With SG4, we obtain for ThCuAsO(1 0 0) (No. 129) (t_film = 5.9 Å) an electronic density of states near the Fermi level (within about 0.2 eV) of 0.326 states/eV per atom.
With WC, we obtain for chalcopyrite CuBSe2 (I-42d) a calculated E_gap of 1.4 eV.
With r2SCAN, we obtain for Sr2Pd2Ga (C2/c) a cell length a of 10.17 Å, a length of lattice vector b of 5.992 Å, a lattice constant c of 8.062 Å, a mass density of 6.339 g/cm³, an avg. NN distance rNN of 2.806 Å and a β (conventional cell) of 102.5 degrees.
Calculations on Ir substituting for Co in Ru3CoRh2Al6 (Cmmm) (1 in 4) with r2SCAN yield a substitutional energy of -1.3 eV.
With MACE-MPA-0 (machine-learned potential), we obtain for Cr12GaSn2 intermetallic (No. 87) a θD from the mean sound velocity of 456.7 K.
With LDA, we obtain for In2Ga4PAs5 (No. 156) (remark: doubtful: it includes the strain energy of another functional's geometry) an E_f of -0.3 eV atom⁻¹.
With LDA, we obtain for a neutral strontium-on-calcium antisite defect in SrCa2TeO6 (No. 148) (40-site supercell) a calculated width of the largest electronic gap close to EF of 3.287 eV and a calculated electronic gap between occupied and empty levels of 3.287 eV.
Calculations on W6Si3C2N (No. 3) with LDA (remark: doubtful: it includes the strain energy of another functional's geometry) yield an energy of mixing ΔE_mix (reference states: W2SiN and W2SiC, both in space group Pmm2) of -11.08 meV/atom.
Calculations on a silicon atom occupying a germanium lattice site (site 1 of 2) in La8Ge5Bi (No. 82) (1 of 10 replaced) with HSE06 yield an electronic density of states near the Fermi level (within about 0.4 eV) of 0.504 states/eV per atom.
With PBEsol, we obtain for a rhenium atom occupying a tungsten lattice site (next to 8 W) in ordered W0.75Mo0.25 (No. 225) (1 of 24 replaced) a substitutional energy of 0.1 eV.
With HSE06, we obtain for Ca7Mg2SN5 (No. 1) (pair in the close arrangement) a calculated width of the largest electronic gap close to EF of 1.318 eV and a calculated electronic gap between occupied and empty levels of 0.664 eV.
Calculations on Mn substituting for Co in LaCoIn5 (P4/mmm) (1 in 4) with HSE06 yield an electronic density of states near the Fermi level (within about 0.4 eV) of 0.395 states/eV per atom, a DOS spin polarization near EF of -2.01 %, a total spin moment ms of the cell of 7.806 μ_B and a maximum spin magnetic moment on a single atom of 4.066 μ_B.
Calculations on Ni5AlSe2 (I4/mmm) with r2SCAN+rVV10 yield an electronic density of states near the Fermi level (within about 0.2 eV) of 0.503 states/eV per atom.
With HSE03, we obtain for a neutral copper vacancy in CaAgCu4 intermetallic (No. 216) (24-site supercell) an electronic density of states near the Fermi level (within about 0.4 eV) of 0.312 states/eV per atom.
With r2SCAN, we obtain for a germanium atom occupying a gallium lattice site (site 1 of 2) in Mg3Ga intermetallic (No. 166) (1 of 8 replaced) an electronic density of states near the Fermi level (within about 0.4 eV) of 0.352 states/eV per atom.
Calculations on a neutral germanium vacancy in Ti3GeO8 (No. 115) (48-site supercell) with DD-RSH-CAM (remark: doubtful) yield a calculated width of the largest electronic gap close to EF of 3.030 eV.
With PBEsol, we obtain for Ba2TlPCl2(11-20) (No. 187) (t_film = 6.6 Å) an electron affinity of 2.6 eV.
Calculations on an iron atom occupying a tantalum lattice site in Hf2TaS4Se2 (No. 156) (1 of 4 replaced) with rVV10 yield a cell length a of 3.624 Å, a lattice constant c of 17.87 Å, a mean distance between the dopant and its 6 nearest neighbours of 2.486 Å and a per-atom volume change ΔV/V0 of -0.636 %.
Calculations on a neutral silicon vacancy in ordered Pt2Ge0.5Si0.5 (No. 123) (24-site supercell) with BEEF-vdW yield an electronic density of states near the Fermi level (within about 0.4 eV) of 0.361 states/eV per atom.
Calculations on an antimony atom occupying a tellurium lattice site (site 1 of 2) in ordered HfSe1.5Te0.5 (No. 156) (1 of 8 replaced) with r2SCAN+D3(BJ) yield an electronic density of states near the Fermi level (within about 0.4 eV) of 0.147 states/eV per atom.
With r2SCAN, we obtain for K6Pt3Ge2C16N18 (P1) (far pair) an energy of the pair relative to the two isolated defects of -0.751 eV.
Calculations on the (110) surface of Sn4BiTe5 (I4/m) (21.1 Å film) with optB86b-vdW (remark: doubtful) yield an electronic density of states near the Fermi level (within about 0.2 eV) of 0.464 states/eV per atom.
With HSE06, we obtain for TiTa4Mo intermetallic (No. 2) a calculated E_gap of 0.0 eV.
With PBEsol+DMFT, we obtain for Hf2NbVN4 (Cm) a largest long-lived d-shell local moment in the paramagnetic state of 0.437 μ_B, a max. instantaneous d moment of 1.770 μ_B and a QP mass enhancement of 1.476.
With BEEF-vdW, we obtain for La2PtSe (lanthanum platinum selenide) (No. 166) (remark: doubtful) an average electron speed at the Fermi level of 2.547 10⁵ m/s.
Calculations on Sc2Pt4SiGe (No. 38) with r2SCAN yield an electronic density of states near the Fermi level (within about 0.4 eV) of 0.282 states/eV per atom, a Voigt–Reuss–Hill shear modulus of 70.77 GPa, an E_VRH of 187.8 GPa, an energy of mixing ΔE_mix (reference states: ScPt2Si and ScPt2Ge, both in space group Cmcm) of 3.658 meV/atom, a Hill-averaged Poisson ratio of 0.327 and a polycrystalline longitudinal sound velocity of 4.707 km/s.
Calculations on La2Zr3Zn2 (R3m) with HSE12s yield a calculated E_gap of 0.0 eV.
With HSE06, we obtain for Pb substituting for Ga (site 1 of 4) in In4Ga4PSb7 (Pm) (1 in 8) a calculated electronic gap between occupied and empty levels of 0.000 eV.
Calculations on a phosphorus atom occupying an oxygen lattice site (site 4 of 10) in BaTa6O16 (barium tantalum oxide) (No. 38) (1 of 32 replaced) with DD-PBE0 yield a calculated width of the largest electronic gap close to EF of 2.268 eV, a calculated electronic gap between occupied and empty levels of 2.268 eV, a total spin moment ms of the cell of 1 μ_B and a maximum spin magnetic moment on a single atom of 0.486 μ_B.
With LDA, we obtain for Ta2Ti5WMo4 (I4/mmm) an electronic density of states near the Fermi level (within about 0.4 eV) of 1.400 states/eV per atom.
With r2SCAN, we obtain for a neutral thallium-on-vanadium antisite defect in Tl2VF6 (thallium vanadium fluoride) (No. 225) (36-site supercell) (remark: doubtful: the cells may be in different spin or electronic states, so their differences needn't come from the stated change) an electronic density of states near the Fermi level (within about 0.4 eV) of 0.131 states/eV per atom.
With r2SCAN, we obtain for TiPdAl (P63/mmc) a cell length a of 4.453 Å and a lattice constant c of 5.313 Å.